{"compound": "TlInBi₂F₈", "space_group": "Cm, no. 8", "system": "+1% uniaxial strain along [100]", "method": "PBE", "maximum first-shell bond length around fluorine [Å]": 2.466, "average transverse strain [%]": -0.310}
{"compound": "orthorhombic bismuth(III) fluoride", "system": "-1.5% biaxial strain in the (001) plane", "method": "PBE", "maximum first-shell bond length around fluorine [Å]": 3.040, "ε⊥ (normal to the (001) plane) [%]": 2.487}
{"compound": "InOF (indium oxide fluoride)", "space_group": "Fddd, no. 70", "system": "+0.75% biaxial strain in the (010) plane", "method": "PBE", "maximum first-shell bond length around fluorine [Å]": 2.154, "ε⊥ (normal to the (010) plane) [%]": -0.756}
{"compound": "HfNF", "space_group": "P1̄, no. 2", "method": "PBE", "maximum first-shell bond length around fluorine [Å]": 2.485}
{"compound": "SnMoO₄F₂", "space_group": "Pmmm, no. 47", "system": "at 4 GPa", "method": "PBE", "maximum first-shell bond length around fluorine [Å]": 2.045, "relative volume change [%]": -2.832}
{"compound": "AuO2F6", "space_group": "P-1", "system": "+1.5% biaxial strain in the (001) plane", "method": "r²SCAN+D3(BJ)", "maximum first-shell bond length around fluorine [Å]": 1.920, "ε⊥ (normal to the (001) plane) [%]": -1.399}
{"compound": "CuNiF₄", "space_group": "Cmmm, no. 65", "system": "+3% uniaxial strain along [100]", "method": "PBE", "remark": "doubtful", "maximum first-shell bond length around fluorine [Å]": 2.077, "average transverse strain [%]": -0.852}
{"compound": "Sr₂CaF₆", "space_group": "Immm, no. 71", "system": "at 5 GPa", "method": "PBEsol", "maximum first-shell bond length around fluorine [Å]": 2.934, "relative volume change [%]": -5.551}
{"compound": "Li₄Co₃OF₈", "space_group": "Cm, no. 8", "system": "-2% biaxial strain in the (100) plane", "method": "r²SCAN", "maximum first-shell bond length around fluorine [Å]": 2.239, "ε⊥ (normal to the (100) plane) [%]": 1.550}
{"compound": "CuF₂ (copper difluoride)", "space_group": "Pbca, no. 61", "system": "+0.5% uniaxial strain along [100]", "method": "r²SCAN+D3(BJ)", "maximum first-shell bond length around fluorine [Å]": 1.907, "average transverse strain [%]": -0.207}